{"formula": "WCrCoIr", "sg": "Pmmm", "xc": "r²SCAN", "remark": "metallic, and in good metals electrons carry most of the heat", "K/μ": 1.67, "longitudinal sound velocity v_L [km/s]": 5.11, "speed of sound (transverse waves) [km/s]": 2.95, "Debye velocity [km/s]": 3.28, "T_D [K]": 413, "minimum phonon thermal conductivity [W m⁻¹ K⁻¹]": 1.1}
{"formula": "Sr2HoMoO6", "sg": "P21/c", "xc": "HSE", "remark": "4f levels left out", "computed smallest valence-to-conduction band separation at the same k-point [eV]": 1.47}
{"formula": "AgZnMn4Se8", "sg": "F-43m", "xc": "r²SCAN", "relative change in magnetic moment per unit volumetric strain, (dM/M)/(dV/V)": 0.58, "bulk modulus of elasticity [GPa]": 67.1}
{"formula": "HfTi2AgN", "sg": "P4/mmm", "xc": "r²SCAN", "relative change in magnetic moment per unit volumetric strain, (dM/M)/(dV/V)": 1.79, "bulk modulus of elasticity [GPa]": 172}
{"formula": "CaNiBi2", "sg": "P4/nmm", "xc": "r2SCAN+rVV10", "small-sphere absorption in water over the 400–700 nm range [μm²/μm³]": 26, "small-sphere absorption in water over the 700–1350 nm range [μm²/μm³]": 5.7}
{"formula": "pyrite-type CdSe2", "xc": "r2SCAN+rVV10", "m_e* (DOS) [mₑ]": 2.0, "electron effective density of states (Nc) at room temperature [cm⁻³]": 7e+19, "energy separation to the next conduction band [eV]": 0.51, "m_h* [mₑ]": 0.48, "DOS effective mass m*_DOS (holes) [mₑ]": 1.4, "valence band effective density of states N_v at room temperature [cm⁻³]": 4.1e+19}
{"formula": "Zr6CO2N3", "sg": "C2/m", "xc": "r²SCAN", "Drude plasma energy ħΩ_p [eV]": 4.88, "Fermi velocity v_F (rms) [×10⁵ m/s]": 5.63, "figure of merit ρ_0λ [×10⁻¹⁶ Ω m²]": 12.6, "ω_p,min [eV]": 4.39, "largest intraband plasma frequency [eV]": 5.53, "product of resistivity and electron mean free path along the most favourable axis [×10⁻¹⁶ Ω m²]": 10.3}
{"formula": "Mg4Se3S", "sg": "Pmn21", "xc": "r2SCAN+rVV10", "selenium 4p occupation number per atom": 5.4, "Se 4p-band center vs. VBM (occupied states) [eV]": -1.28, "sulfur 3p occupation number per atom": 5.5, "S 3p-band center vs. VBM (occupied states) [eV]": -1.80}